First-principles data

glassy Al0.37B0.33Si0.22La0.08Ox; r2SCAN (remark: a learned potential made the glass); static dielectric constant 6.52
glassy Y0.71Ta0.29Ox; r2SCAN (remark: a learned potential made the glass); static dielectric constant 20.2
amorphous Si53Ge21Al16Ca10 oxide; r2SCAN (remark: a learned potential made the glass); static dielectric constant 5.50
glassy Hf0.61La0.31Zr0.08Ox; r2SCAN (remark: a learned potential made the glass); static dielectric constant 22.0
glassy Se0.36Ge0.35Te0.29; r2SCAN (remark: a learned potential made the glass); static dielectric constant 16.3
amorphous Si75H20N5 at 2.348 g/cm³; r2SCAN (remark: a learned potential made the glass); static dielectric constant 14.6
glassy zirconium hafnium silicon oxide (Hf/(Zr+Hf+Si) = 0.14, Si/(Zr+Hf+Si) = 0.05); r2SCAN (remark: a learned potential made the glass); static dielectric constant 23.2
glassy aluminum boron oxynitride (Al0.54B0.46O1.265N0.156); r2SCAN (remark: a learned potential made the glass); static dielectric constant 6.99
amorphous Ta58Nb42 oxide; r2SCAN (remark: a learned potential made the glass); static dielectric constant 19.4
glassy Zr0.52Nb0.33La0.15Ox; r2SCAN (remark: a learned potential made the glass); static dielectric constant 23.3
glassy Si0.55P0.29Ti0.16Ox; r2SCAN (remark: a learned potential made the glass); static dielectric constant 5.72
glassy gallium zinc indium oxide (Zn/(Ga+Zn+In) = 0.36, In/(Ga+Zn+In) = 0.24); r2SCAN (remark: a learned potential made the glass); static dielectric constant 13.0
glassy Sn0.46In0.24Ge0.22Al0.08Ox; r2SCAN (remark: a learned potential made the glass); static dielectric constant 12.1
amorphous Zn53Ga18In18Sn11 oxide; r2SCAN (remark: a learned potential made the glass); static dielectric constant 13.9
amorphous Ge28Si20Te30Se22; r2SCAN (remark: a learned potential made the glass); static dielectric constant 15.7
glassy Ga0.87Sn0.13Ox; r2SCAN (remark: a learned potential made the glass); static dielectric constant 11.4
glassy Zr0.36La0.26Nb0.23Y0.15Ox; r2SCAN (remark: a learned potential made the glass); static dielectric constant 23.7
amorphous Zr56Al17Hf17Y10 oxide; r2SCAN (remark: a learned potential made the glass); static dielectric constant 19.6
glassy Zn0.31Sn0.3In0.29Ga0.1Ox; r2SCAN (remark: a learned potential made the glass); static dielectric constant 15.2
glassy indium tin zinc oxide (Sn/(In+Sn+Zn) = 0.21, Zn/(In+Sn+Zn) = 0.21); r2SCAN (remark: a learned potential made the glass); static dielectric constant 14.7
amorphous Ge44As8Se24Te24; r2SCAN (remark: a learned potential made the glass); static dielectric constant 22.5
amorphous In53Sn47 oxide; r2SCAN (remark: a learned potential made the glass); static dielectric constant 15.9
glassy silicon-carbon-nitrogen (59 at.% Si, 21 at.% C and 20 at.% N, mass density 2.661 g cm⁻³); r2SCAN (remark: a learned potential made the glass); static dielectric constant 13.0
glassy As0.28Ge0.28Te0.23Se0.21; r2SCAN (remark: a learned potential made the glass); static dielectric constant 16.1
glassy S0.64Ge0.29Te0.07; r2SCAN (remark: a learned potential made the glass); static dielectric constant 6.63
glassy B0.56Si0.23Ca0.21Ox; r2SCAN (remark: a learned potential made the glass); static dielectric constant 5.65
glassy La0.67Mg0.23Hf0.1Ox; r2SCAN (remark: a learned potential made the glass); static dielectric constant 22.6
glassy Hf0.38Zr0.29La0.21Al0.12Ox; r2SCAN (remark: a learned potential made the glass); static dielectric constant 20.9
glassy indium zinc gallium oxide (Zn/(In+Zn+Ga) = 0.3, Ga/(In+Zn+Ga) = 0.2); r2SCAN (remark: a learned potential made the glass); static dielectric constant 15.1
glassy As0.39S0.33Sb0.28; r2SCAN (remark: a learned potential made the glass); static dielectric constant 18.2
glassy indium tungsten oxide (In0.91W0.09O1.635); r2SCAN (remark: a learned potential made the glass); static dielectric constant 17.5
glassy Pb0.46Ga0.4Te0.14Ox; r2SCAN (remark: a learned potential made the glass); static dielectric constant 16.6